First-principles data

Q: What does DFT-PBE give for In_Sn in tetragonal SnZnCu2S4 (I-4, No. 82) (sublattice concentration 1/4)?
A: The theoretical max. energy gap near E_F is 0.241 eV and the theoretical energy of the lowest unoccupied state relative to the highest occupied state is 0.000 eV.

Task: estimate the DFT-PBE result for the (11-20) surface of HfTaO4 (R-3m) (3.5 Å film).
Answer: mean NN distance 1.978 Å, geometric slab thickness excluding atomic radii 2.070 Å and shortest interatomic distance d_min 1.974 Å

Q: What does DFT (LDA) give for cubic KCs3Cl4 (Im-3m, No. 229)?
A: The S-wave velocity of the polycrystalline material is 1.889 km s⁻¹ and the Debye temperature from elastic wave velocities is 201.6 K.

Task: estimate the DFT-r2SCAN result for MnFe2 (P-3m1) (remark: doubtful: it includes the strain energy of another functional's geometry).
Answer: enthalpy of formation 0.24 eV atom⁻¹

Task: estimate the SevenNet-0 (machine-learned potential) result for trigonal W2TaTi (P-3m1, No. 164).
Answer: c44 36.48 GPa and Hill-averaged Poisson ratio 0.416

Q: What does PET-OMat-S (machine-learned potential) give for a neutral S vacancy in 2H-WS2 (P63/mmc) (24-atom cell, S-rich) (remark: doubtful: it includes the strain energy of another functional's geometry)?
A: The ΔE_f is 2.99 eV.

Q: What does DFT-PBEsol give for B82-Zr2Al (P63/mmc)?
A: The volume is 19.9 A^3/atom.

Q: What does DFT-r2SCAN give for orthorhombic Cd3TeSe2 (Cmc2_1, No. 36)?
A: The m_h* (harmonic average over directions) is 0.265 m_0.

Q: What does DFT-PBE give for orthorhombic AlFeF5 (1 0 0) (Immm, No. 71) (slab thickness = 7.2 Å)?
A: The conduction band minimum below the vacuum level is 4.43 eV.

Task: estimate the optB88-vdW result for tetragonal HfMgN2 (I-42d, No. 122) (remark: doubtful: it includes the strain energy of another functional's geometry).
Answer: enthalpy of formation -1.71 eV atom⁻¹

Task: estimate the DFT (LDA) result for a sheet of monoclinic GaCuBr4 (P2/m, No. 10) (2L).
Answer: conduction band minimum below the vacuum level 5.19 eV

Q: What does DFT-PBE give for trigonal CuCoSbAs (11-20) (P3m1, No. 156) (slab thickness = 7.6 Å)?
A: The D(E) averaged from about 0.2 eV below to about 0.2 eV above E_F is 0.522 states/eV per atom.

Task: estimate the DFT-PBE result for a neutral Zr vacancy in HfZrN2 (P-6m2) (36-atom cell).
Answer: average outward movement of the atoms coordinating the defect site 0.095 Å and maximum displacement of a host atom from its unrelaxed position 0.097 Å

Task: estimate the HSE06@PBE result for rhombohedral CdSrF4 (11-20) (R-3m, No. 166) (slab thickness = 4.0 Å).
Answer: conduction band minimum below the vacuum level 2.31 eV

Q: What does DFT-PBE give for Sn_Sc in trigonal GaScCu2O4 (P-3m1, No. 164) (sublattice concentration 1/4)?
A: The lattice parameter a is 3.165 Å, the lattice parameter c is 11.59 Å, the mean dopant-site bond length (CN = 6) is 2.154 Å and the volume change per atom is 2.229 %.

Task: estimate the SevenNet-l3i5 (machine-learned potential) result for CsTiI2Cl (P4/mmm) (remark: doubtful: the cell and its end members may not have kept one structure).
Answer: mixing energy relative to CsTiCl3 and CsTiI3 in the Pm-3m structure -14.40 meV per atom